DFT results

We ran r2SCAN+rVV10 on the band of the O-H stretch of weakly hydrogen-bonded OH bonded to Si (the lower in wavenumber of 2 such; one mode per cell) at the reacting site after the step O-H* + HfBr4 → O-HfBr3* + HBr on Q³ α-cristobalite SiO₂(101) surface (4.9 SiOH nm⁻²) (supercell cross-section 1.6 nm²) (remark: not checked against measurements; the product may have lower forms) and found that its IIR per cell (E ⊥ surface) is 110 km/mol. We ran r2SCAN+rVV10 on the band of the bend of SiH bonded to Ge and two Si (4 modes per cell) at the reacting site before the step H* + H* → H2(g) (at two bonded surface atoms (Si-H and Ge-H)) on hydrogen-terminated Si(110) surface (supercell cross-section 1.3 nm²) (remark: not checked against measurements; this method's intensities are noisy on Si and Ge, and weak ones by twofold or more) and found that its IIR per cell (E ⊥ surface) is 2.8 km/mol. We ran PBEsol on the band of the N-H stretch of weakly hydrogen-bonded NH bonded to two Si (2 modes per cell) at the reacting site before the step N-H* + MoF6 → N-MoF5* + HF on β-Si3N4(0001) with 6.0 NH2 and 6.0 NH per nm² (1.5 nm² cell) (remark: not checked against measurements; rough, from few k-points) and found that its IR intensity per cell summed over both in-plane directions is 880 km/mol. We ran PBEsol on the band of the wag of NH2 bonded to Al (3 modes per cell) at the reacting site after the step N-H* + MoO2Cl2 → N-MoO2Cl* + HCl on AlN(101̄0) with NH₂ and H coadsorbed one per site on all first-layer Al and N atoms respectively (supercell cross-section 0.9 nm²) (remark: not checked against measurements; the product may have lower forms; less sure, as it couples to atoms that were held) and found that its IIR per cell (E ⊥ surface) is 9.7 km/mol.